First-principles data

Sn4/Mo(110), lowest-energy geometry found, no chemical reaction with the support by r2SCAN+rVV10 (remark: this method missed its lab check) → binding energy per atom relative to isolated adatoms (positive = bound) 0.13 eV, single-atom removal energy, referenced to an isolated adatom on the surface 0.16 eV, Eb/n relative to isolated gas-phase atoms (positive = bound) 4.78 eV, ΔE of fission into supported clusters of size 2 and 2 0.11 eV
Sn3 cluster on H-terminated Si(111) (one H per top Si atom), lowest-energy geometry found, no chemical reaction with the support by rev-vdW-DF2 (remark: the same calculation in r2SCAN+rVV10 missed its lab check; rests on an intact structure that is metastable against reacting with the surface) → binding energy per atom relative to isolated adatoms (positive = bound) 1.34 eV, single-atom removal energy, referenced to an isolated adatom on the surface 2.26 eV
2-atom titanium cluster on the bare (001) face of β-Mo₂N, lowest-energy geometry found, no chemical reaction with the support by RPBE (remark: the same calculation in r2SCAN+rVV10 missed its lab check; rests on an intact structure that is metastable against reacting with the surface) → binding energy per atom relative to isolated adatoms (positive = bound) 0.27 eV, single-atom removal energy, referenced to an isolated adatom on the surface 0.54 eV, energy per metal atom referenced to the bulk phase of the metal 0.70 eV, Eb/n relative to isolated gas-phase atoms (positive = bound) 4.11 eV
5-atom Rh cluster on the bare TiN(100) surface, lowest-energy geometry found, no chemical reaction with the support by r2SCAN+rVV10 (remark: this method missed its lab check) → binding energy per atom relative to isolated adatoms (positive = bound) 0.77 eV, single-atom removal energy, referenced to an isolated adatom on the surface 1.56 eV, energy per metal atom referenced to the bulk phase of the metal 1.25 eV, Eb/n relative to isolated gas-phase atoms (positive = bound) 4.54 eV, ΔE of fission into supported clusters of size 3 and 2 1.76 eV
Ir_3 on monolayer h-BN, lowest-energy geometry found, no chemical reaction with the support by GGA-PBEsol (remark: the same calculation in r2SCAN+rVV10 missed its lab check) → binding energy per atom relative to isolated adatoms (positive = bound) 2.44 eV, single-atom removal energy, referenced to an isolated adatom on the surface 4.04 eV, energy per metal atom referenced to the bulk phase of the metal 4.31 eV, Eb/n relative to isolated gas-phase atoms (positive = bound) 4.07 eV
Pd_3/ML-MoS₂ (ML = monolayer), lowest-energy geometry found, no chemical reaction with the support by r2SCAN+rVV10 (remark: this method missed its lab check) → binding energy per atom relative to isolated adatoms (positive = bound) 0.18 eV, single-atom removal energy, referenced to an isolated adatom on the surface 0.39 eV, Eb/n relative to isolated gas-phase atoms (positive = bound) 2.82 eV
Ir3/Si₀.₅Ge₀.₅(100)-(2×1):H (one H per surface dimer atom), lowest-energy motif found, surface reactions not excluded by rev-vdW-DF2 (remark: the same calculation in r2SCAN+rVV10 missed its lab check; may include a change of the surface itself; it reacts with the surface, and a lower structure may well be missing) → binding energy per atom relative to isolated adatoms (positive = bound) 1.08 eV, energy per metal atom referenced to the bulk phase of the metal 0.83 eV, Eb/n relative to isolated gas-phase atoms (positive = bound) 6.88 eV
5-atom cobalt cluster on the bare (0001) face of β-Si₃N₄, lowest-energy geometry found, no chemical reaction with the support by rev-vdW-DF2 (remark: the same calculation in r2SCAN+rVV10 missed its lab check; the surface is metastable, as it has a lower form) → binding energy per atom relative to isolated adatoms (positive = bound) -0.03 eV, energy per metal atom referenced to the bulk phase of the metal 0.68 eV, Eb/n relative to isolated gas-phase atoms (positive = bound) 4.49 eV, ΔE of fission into supported clusters of size 3 and 2 -0.60 eV
Ru_4 on clean distorted-cubic TaN(100), lowest-energy geometry found, no chemical reaction with the support by RPBE (remark: the same calculation in r2SCAN+rVV10 missed its lab check; rests on an intact structure that is metastable against reacting with the surface; a soft, vacancy-free slab, unlike the real crystal) → binding energy per atom relative to isolated adatoms (positive = bound) 0.59 eV
Ti5/Cu(111), lowest-energy geometry found, no chemical reaction with the support by GGA-PBEsol (remark: the same calculation in r2SCAN+rVV10 missed its lab check) → binding energy per atom relative to isolated adatoms (positive = bound) 0.95 eV, single-atom removal energy, referenced to an isolated adatom on the surface 1.17 eV, energy per metal atom referenced to the bulk phase of the metal 1.04 eV, Eb/n relative to isolated gas-phase atoms (positive = bound) 4.79 eV, ΔE of fission into supported clusters of size 3 and 2 1.34 eV
Au 2-atom cluster on α-cristobalite SiO₂(101) with 4.9 F per square nanometre, lowest-energy geometry found, no chemical reaction with the support by GGA-PBEsol (remark: the same calculation in r2SCAN+rVV10 missed its lab check) → binding energy per atom relative to isolated adatoms (positive = bound) 1.39 eV, single-atom removal energy, referenced to an isolated adatom on the surface 2.77 eV, energy per metal atom referenced to the bulk phase of the metal 2.24 eV, Eb/n relative to isolated gas-phase atoms (positive = bound) 1.50 eV
Rh5/Ru(0001), lowest-energy geometry found, no chemical reaction with the support by GGA-PBEsol (remark: the same calculation in r2SCAN+rVV10 missed its lab check) → binding energy per atom relative to isolated adatoms (positive = bound) 0.49 eV, energy per metal atom referenced to the bulk phase of the metal 0.48 eV, Eb/n relative to isolated gas-phase atoms (positive = bound) 6.20 eV, ΔE of fission into supported clusters of size 3 and 2 1.09 eV
In2 cluster adsorbed on clean alpha-Al₂O₃(0001), lowest-energy geometry found, no chemical reaction with the support by r2SCAN+rVV10 (remark: this method missed its lab check) → binding energy per atom relative to isolated adatoms (positive = bound) 0.29 eV, single-atom removal energy, referenced to an isolated adatom on the surface 0.58 eV, Eb/n relative to isolated gas-phase atoms (positive = bound) 2.08 eV
Cu_4 cluster on the clean W-terminated WC(0001) surface, lowest-energy geometry found, no chemical reaction with the support by r2SCAN+rVV10 (remark: this method missed its lab check) → binding energy per atom relative to isolated adatoms (positive = bound) 0.17 eV, single-atom removal energy, referenced to an isolated adatom on the surface 0.28 eV, energy per metal atom referenced to the bulk phase of the metal 0.15 eV, Eb/n relative to isolated gas-phase atoms (positive = bound) 3.99 eV, ΔE of fission into supported clusters of size 2 and 2 0.64 eV
a 2-atom Al cluster on monolayer WS2, lowest form found, unreacted with the surface by r2SCAN+rVV10 (remark: this method missed its lab check) → binding energy per atom relative to isolated adatoms (positive = bound) 0.37 eV, single-atom removal energy, referenced to an isolated adatom on the surface 0.74 eV, energy per metal atom referenced to the bulk phase of the metal 2.27 eV, Eb/n relative to isolated gas-phase atoms (positive = bound) 1.46 eV
a 5-atom Ni cluster on bare tetragonal W2N(001), of the β-Mo2N type, lowest form found, unreacted with the surface by r2SCAN+rVV10 (remark: this method missed its lab check; rests on an intact structure that is metastable against reacting with the surface; the slab's magnetism may be an artefact; the surface is metastable, as it has a lower form) → binding energy per atom relative to isolated adatoms (positive = bound) 0.13 eV, single-atom removal energy, referenced to an isolated adatom on the surface 0.58 eV, energy per metal atom referenced to the bulk phase of the metal 0.22 eV, Eb/n relative to isolated gas-phase atoms (positive = bound) 4.62 eV, ΔE of fission into supported clusters of size 3 and 2 0.80 eV
5-atom Rh cluster on the bare RuO₂(110) surface, lowest-energy geometry found, no chemical reaction with the support by r2SCAN+rVV10 (remark: this method missed its lab check; the slab's magnetism may be an artefact) → binding energy per atom relative to isolated adatoms (positive = bound) 1.17 eV, single-atom removal energy, referenced to an isolated adatom on the surface 1.67 eV, energy per metal atom referenced to the bulk phase of the metal 1.37 eV, Eb/n relative to isolated gas-phase atoms (positive = bound) 4.41 eV, ΔE of fission into supported clusters of size 3 and 2 2.37 eV
Ir_5/ML-WSe₂ (ML = monolayer), lowest-energy geometry found, no chemical reaction with the support by r2SCAN+rVV10 (remark: this method missed its lab check) → binding energy per atom relative to isolated adatoms (positive = bound) 1.90 eV, single-atom removal energy, referenced to an isolated adatom on the surface 3.33 eV, energy per metal atom referenced to the bulk phase of the metal 3.14 eV, Eb/n relative to isolated gas-phase atoms (positive = bound) 4.44 eV
a 5-atom Al cluster on Ti(0001), lowest form found, unreacted with the surface by r2SCAN+rVV10 (remark: this method missed its lab check; a larger cell may hold a lower, longer shape; the slab's magnetism may be an artefact) → binding energy per atom relative to isolated adatoms (positive = bound) 0.39 eV, single-atom removal energy, referenced to an isolated adatom on the surface 0.60 eV, energy per metal atom referenced to the bulk phase of the metal -0.31 eV, Eb/n relative to isolated gas-phase atoms (positive = bound) 4.05 eV, ΔE of fission into supported clusters of size 3 and 2 0.82 eV
a 6-atom Pt cluster on bare AlN(10-10), lowest form found, unreacted with the surface by rev-vdW-DF2 (remark: the same calculation in r2SCAN+rVV10 missed its lab check; a larger cell may hold a lower, longer shape) → binding energy per atom relative to isolated adatoms (positive = bound) 0.83 eV, single-atom removal energy, referenced to an isolated adatom on the surface 1.30 eV, energy per metal atom referenced to the bulk phase of the metal 0.86 eV, ΔE of fission into supported clusters of size 4 and 2 1.99 eV, ΔE of fission into supported clusters of size 3 and 3 2.15 eV
a 4-atom In cluster on Ta(110), lowest form found, unreacted with the surface by r2SCAN+rVV10 (remark: this method missed its lab check) → binding energy per atom relative to isolated adatoms (positive = bound) 0.22 eV, single-atom removal energy, referenced to an isolated adatom on the surface 0.34 eV, Eb/n relative to isolated gas-phase atoms (positive = bound) 3.39 eV, ΔE of fission into supported clusters of size 2 and 2 0.52 eV
Mo_6/ML-MoTe₂ (ML = monolayer), lowest-energy geometry found, no chemical reaction with the support by rev-vdW-DF2 (remark: the same calculation in r2SCAN+rVV10 missed its lab check; an atom lies within the surface; includes the cost of raising sunken adatoms to the surface; rests on an intact structure that is metastable against reacting with the surface) → binding energy per atom relative to isolated adatoms (positive = bound) 0.22 eV, single-atom removal energy, referenced to an isolated adatom on the surface 1.26 eV
Rh_4/ML-MoSe₂ (ML = monolayer), lowest-energy geometry found, no chemical reaction with the support by rev-vdW-DF2 (remark: the same calculation in r2SCAN+rVV10 missed its lab check) → binding energy per atom relative to isolated adatoms (positive = bound) 0.74 eV, energy per metal atom referenced to the bulk phase of the metal 2.37 eV, Eb/n relative to isolated gas-phase atoms (positive = bound) 3.74 eV
Mo2/Ir(111), lowest-energy geometry found, no chemical reaction with the support by GGA-PBEsol (remark: the same calculation in r2SCAN+rVV10 missed its lab check) → binding energy per atom relative to isolated adatoms (positive = bound) -0.02 eV, single-atom removal energy, referenced to an isolated adatom on the surface -0.04 eV, energy per metal atom referenced to the bulk phase of the metal 1.30 eV, Eb/n relative to isolated gas-phase atoms (positive = bound) 5.82 eV
3-atom W cluster adsorbed on H-passivated Ge(100)-2×1, one H bonded to every dimer atom, lowest-energy motif found, surface reactions not excluded by r2SCAN+rVV10 (remark: this method missed its lab check; may include a change of the surface itself; it reacts with the surface, and a lower structure may well be missing) → binding energy per atom relative to isolated adatoms (positive = bound) 1.66 eV, energy per metal atom referenced to the bulk phase of the metal 2.40 eV, Eb/n relative to isolated gas-phase atoms (positive = bound) 5.95 eV